First-principles data

Compound	System	Theory	Remark	¹⁷O quadrupolar coupling constant C_Q [MHz]
amorphous In-Ga-Zn-O (In:Ga:Zn = 1:2:1)	O atom (bonded to 2 Ga and 1 Zn; 3.82 Å from the defect) at an O vacancy holding one H (charge +1; as H on metal; the missing O was bonded to 3 Ga; nearest metals Ga at 1.9 Å, Ga at 2.3 Å, Ga at 2.3 Å, Zn at 2.5 Å and Ga at 3.4 Å)	LAK on r2SCAN geometries	such values missed their lab check; a learned potential made the glass	4.48